When Ca4SnAs7 (Cm, No. 8) is calculated with DFT (r2SCAN), the density of states within about 0.4 eV of the Fermi level is 0.211 states/eV per atom and the highest zone-centre vibration of the computed cell is 242.1 cm⁻¹.
We ran hybrid DFT (HSE06) on HgBeZn2S2Se2 (P2, No. 3) and found that its lowest optical phonon at the zone centre (negative if imaginary) is 49.84 cm⁻¹.
We ran DFT (r2SCAN) on Na2HgBr2Cl2 (Cmmm, No. 65) (remark: doubtful) and found that its hole mass (harmonic mean over directions) is 1.074 m_e.
When NaMgCuF6 (P312, No. 149) is calculated with DFT (r2SCAN), the largest spin moment on one atom is 1.228 μB.
We ran DFT (PBEsol) on MnGaSi (P4/nmm, No. 129) and found that its calculated band gap is 0.34 eV.
When BaSrCaSiCl2 (Imm2, No. 44) is calculated with DFT (r2SCAN), the highest zone-centre vibration of the computed cell is 283.6 cm⁻¹ and the energy of mixing from Ba2SrSiCl2 and SrCa2SiCl2 in the Immm structure is 18.58 meV/atom.
We ran DFT (r2SCAN) on BaMgGa2Al (I-4m2) and found that its volume is 23.9 Å³ per atom.
We ran DFT (PBEsol) on Ba4PBr5 (Immm, No. 71) and found that its volume is 38.2 Å³ per atom.